First-principles data

According to PBE0-D3(BJ)//ωB97X-D3(BJ), the gas-phase dissociation Sn(nBu)Cl2 → SnCl2 + nBu (remark: not checked against measurements) has a BDE at 0 K of 0.92 eV.

At the ωB97M-V//ωB97X-D3(BJ) level, the dissociation of InHI into InH and I in the gas phase (remark: not checked against measurements) shows a BDE at 0 K of 1.54 eV.

At the PBE0-D3(BJ)//ωB97X-D3(BJ) level, the gas-phase dissociation TaCl2(NH2) → TaCl(NH2) + Cl (remark: not checked against measurements; a ground state's spin is unsure) shows a BDE at 0 K of 4.95 eV.

At the CCSD(T)//ωB97X-D3(BJ) level, the gas-phase dissociation SnH3(OMe) → SnH3 + OCH3 (remark: not checked against measurements) shows a BDE at 0 K of 3.36 eV.

According to r2SCAN-D4//ωB97X-D3(BJ), the gas-phase dissociation AlMe3(NMe3) → AlMe2(NMe3) + CH3 (remark: not checked against measurements) has a BDE at 0 K of 3.39 eV.

At the ωB97M-V//ωB97X-D3(BJ) level, the gas-phase dissociation AlMe(OMe)2 → AlMe(OMe) + OCH3 (remark: not checked against measurements) shows a BDE at 0 K of 4.95 eV.

At the B2GP-PLYP-D3(BJ)//ωB97X-D3(BJ) level, the dissociation of NO2 into NO and O in the gas phase (remark: not checked against measurements) shows a BDE at 0 K of 3.11 eV.

At the r2SCAN-D4//ωB97X-D3(BJ) level, the gas-phase dissociation Mn(MeCp)(CO) → Mn(MeCp) + CO (remark: not checked against measurements) shows a BDE at 0 K of 1.10 eV.

At the r2SCAN-D4//ωB97X-D3(BJ) level, GaH(NH2)2 → GaH(NH2) + NH2 (gas phase) (remark: not checked against measurements) shows a BDE at 0 K of 3.65 eV.

According to CCSD(T)//ωB97X-D3(BJ), the gas-phase dissociation SiEt2 → SiEt + C2H5 (remark: not checked against measurements) has a BDE at 0 K of 2.99 eV.

At the PBE0-D3(BJ)//ωB97X-D3(BJ) level, the gas-phase dissociation CoCp(PH3) → Co(PH3) + Cp (remark: not checked against measurements; a ground state's spin is unsure) shows a BDE at 0 K of 3.79 eV.

At the ωB97M-V//ωB97X-D3(BJ) level, the gas-phase dissociation Ir(iPr-amd)(CO)2 → Ir(CO)2 + iPr-amd (iPr-amd: N,N'-diisopropylacetamidinato) (remark: not checked against measurements) shows a BDE at 0 K of 4.36 eV.

According to PBE0-D3(BJ)//ωB97X-D3(BJ), the gas-phase dissociation GeCl4(NH3) → GeCl3(NH3) + Cl (remark: not checked against measurements) has a BDE at 0 K of 3.29 eV.

According to r2SCAN-D4//ωB97X-D3(BJ), the gas-phase dissociation Rh(EtCp)(cod) → Rh(cod) + EtCp (cod: 1,5-cyclooctadiene) (remark: not checked against measurements) has a BDE at 0 K of 3.87 eV.

At the PBE0-D3(BJ)//ωB97X-D3(BJ) level, the gas-phase dissociation TeHMe → TeH + CH3 (remark: not checked against measurements) shows a BDE at 0 K of 2.20 eV.

At the B2GP-PLYP-D3(BJ)//ωB97X-D3(BJ) level, the dissociation of As2H4 into AsH2AsH and H in the gas phase (parent molecule: diarsane) (remark: not checked against measurements) shows a BDE at 0 K of 2.96 eV.

According to B2GP-PLYP-D3(BJ)//ωB97X-D3(BJ), the gas-phase dissociation Mo(SiMe3)F5 → Mo(SiMe3)F4 + F (remark: not checked against measurements; the neutral has a lower form) has a BDE at 0 K of 3.61 eV.

At the ωB97M-V//ωB97X-D3(BJ) level, the dissociation of SiH4 into SiH3 and H in the gas phase (remark: not checked against measurements) shows a BDE at 0 K of 3.92 eV.

According to r2SCAN-D4//ωB97X-D3(BJ), the gas-phase dissociation Htfac → CH3C(O)CHCCF3 + OH (parent molecule: trifluoroacetylacetone (enol)) (remark: not checked against measurements) has a BDE at 0 K of 5.04 eV.

According to CCSD(T)//ωB97X-D3(BJ), the gas-phase dissociation SiMeBr → SiBr + CH3 (remark: not checked against measurements) has a BDE at 0 K of 3.07 eV.

At the PBE0-D3(BJ)//ωB97X-D3(BJ) level, the dissociation of OsOCl3 into OsCl3 and O in the gas phase (remark: not checked against measurements) shows a BDE at 0 K of 5.05 eV.

According to ωB97M-V//ωB97X-D3(BJ), the gas-phase dissociation GeF2(NH2)2 → GeF2(NH2) + NH2 (remark: not checked against measurements) has a BDE at 0 K of 3.79 eV.

At the CCSD(T)//ωB97X-D3(BJ) level, Ti–NH3 bond cleavage in gas-phase Ti(NH3) (remark: not checked against measurements; a ground state's spin is unsure) shows a BDE at 0 K of 0.63 eV.

At the PBE0-D3(BJ)//ωB97X-D3(BJ) level, the gas-phase dissociation EtPO3H2 → PO(OH)2 + C2H5 (parent molecule: ethylphosphonic acid) (remark: not checked against measurements) shows a BDE at 0 K of 3.73 eV.

According to B2GP-PLYP-D3(BJ)//ωB97X-D3(BJ), the dissociation of gaseous MnBr into Mn and Br atoms (remark: not checked against measurements; includes a large, rough spin-orbit shift) has a BDE at 0 K of 2.85 eV.

According to PBE0-D3(BJ)//ωB97X-D3(BJ), the dissociation of IrCl(PF3) into Ir(PF3) and Cl in the gas phase (remark: not checked against measurements) has a BDE at 0 K of 3.47 eV.

According to B2GP-PLYP-D3(BJ)//ωB97X-D3(BJ), Ru(CO)3(NH3) → Ru(CO)3 + NH3 (gas phase) (remark: not checked against measurements) has a BDE at 0 K of 1.56 eV.

According to ωB97M-V//ωB97X-D3(BJ), the gas-phase dissociation Ti(iPr)(OMe)3 → Ti(OMe)3 + iPr (remark: not checked against measurements) has a BDE at 0 K of 2.01 eV.

According to PBE0-D3(BJ)//ωB97X-D3(BJ), the gas-phase dissociation SiMe3F → SiMe2F + CH3 (remark: not checked against measurements) has a BDE at 0 K of 3.90 eV.

According to ωB97M-V//ωB97X-D3(BJ), the gas-phase dissociation NiF(dmap) → NiF + dmap (dmap: 1-dimethylamino-2-propoxo) (remark: not checked against measurements) has a BDE at 0 K of 4.54 eV.

At the PBE0-D3(BJ)//ωB97X-D3(BJ) level, the dissociation of CH2FCHF into C2H3F and F in the gas phase (parent molecule: 1,2-difluoroethyl radical) (remark: not checked against measurements) shows a BDE at 0 K of 2.09 eV.

According to ωB97M-V//ωB97X-D3(BJ), the gas-phase dissociation InCl2(OtBu) → InCl(OtBu) + Cl (remark: not checked against measurements) has a BDE at 0 K of 3.77 eV.